Calculated properties

1. InNbF8 (Amm2): rev-vdW-DF2 median energy of the optical transitions 9.312 eV